## luzonite AlGa3As4 (P-43m), Al-site Cd, chemically ordered alloy
DD-RSH-CAM results
remark: this method missed its lab check
highest stable charge: 0.00 e
lowest stable charge: -1 e

## Al2SbAs (P-4m2), I on As's site, an ordered alloy
DD-RSH-CAM results
remark: a further charge may be stable
highest stable charge: 2 e
lowest stable charge: 0.00 e

## tetragonal zirconia, Zr-site Y
DD-RSH-CAM results
remark: this method missed its lab check
highest stable charge: 1 e
lowest stable charge: -1 e

## InAlP2 (P-4m2), Bi on P's site
DD-RSH-CAM results
highest stable charge: 1 e
lowest stable charge: 0.00 e

## MgZnSe2 (P-4m2), Sr on Mg's site, an ordered alloy
DD-RSH-CAM results
remark: a further charge may be stable
highest stable charge: 2 e
lowest stable charge: 0.00 e

## PZT 50/50 (R3m), Pb-site Pd, substitutional site 3a, coordination number 9 with O ligands, mean bond length at the site 2.77 Å
DD-RSH-CAM results
remark: a lower state may be missing
highest stable charge: 2 e
lowest stable charge: -2 e

## HfSiO4 (I41/amd), Gd on Si's site
r2SCAN with HSE06 band edges results
remark: the carriers may be the host's own; a charge may not be stable; this method missed its lab check
highest stable charge: 3 e

## zirconium silicate (I4_1/amd), Si-site Pt
HSE06 hybrid DFT results
highest stable charge: 2 e
lowest stable charge: -4 e

## sphalerite (zinc sulfide), Zn-site In
DD-RSH-CAM results
remark: a lower state may be missing; a further charge may be stable; this method missed its lab check
highest stable charge: 1 e
lowest stable charge: -1 e

## rock-salt lead selenide, Pb-site Si
DD-RSH-CAM results
remark: this method missed its lab check
highest stable charge: 2 e
lowest stable charge: 0.00 e

## gallium antimonide, Ga-site Be
r2SCAN+rVV10 with HSE06 band edges results
remark: this method missed its lab check
highest stable charge: 0.00 e
lowest stable charge: -1 e

## Al on Mo's site beside a vacancy of S in free-standing monolayer 2H-MoS2
HSE06 hybrid DFT results
highest stable charge: 1 e
lowest stable charge: -1 e

## gallium phosphide, Au interstitial
HSE06 hybrid DFT results
remark: a lower state may be missing; a further charge may be stable; this method missed its lab check
highest stable charge: 1 e
lowest stable charge: -1 e

## GaAl3P4 (P-43m), interstitial Mo, an ordered alloy
r2SCAN with HSE06 band edges results
remark: a lower state may be missing; a further charge may be stable; a charge may not be stable
highest stable charge: 3 e

## Zn3MgSe4 (P-43m), Se-site Sb, chemically ordered alloy
DD-RSH-CAM results
remark: a further charge may be stable; this method missed its lab check
highest stable charge: 4 e
lowest stable charge: -1 e

## rhombohedral barium titanate (R3m), Ba-site Sc
r2SCAN with HSE06 band edges results
remark: a further charge may be stable; this method missed its lab check
highest stable charge: 1 e
lowest stable charge: 0.00 e

## HZO (P2_1), Zr-site Zn, chemically ordered alloy
r2SCAN with HSE06 band edges results
remark: a further charge may be stable
highest stable charge: 0.00 e
lowest stable charge: -2 e

## MgZn7Se8 (F-43m), interstitial N, an ordered alloy
HSE06 hybrid DFT results
remark: a lower state may be missing; this method missed its lab check
highest stable charge: 1 e
lowest stable charge: -1 e

## galena (lead sulfide), Pb-site Hf
HSE06 hybrid DFT results
remark: a further charge may be stable; this method missed its lab check
highest stable charge: 2 e
lowest stable charge: 0.00 e

## cubic scandium oxide, Au interstitial
HSE06 hybrid DFT results
remark: a lower state may be missing; the carriers may be the host's own; a charge may not be stable; this method missed its lab check
highest stable charge: 5 e

## orthorhombic Sb2Se3 (Pnma), interstitial C
DD-RSH-CAM results
remark: a lower state may be missing; this method missed its lab check
highest stable charge: 4 e
lowest stable charge: -2 e

## Si2CN4 (Aea2), Pt on Si's site
HSE06 hybrid DFT results
highest stable charge: 1 e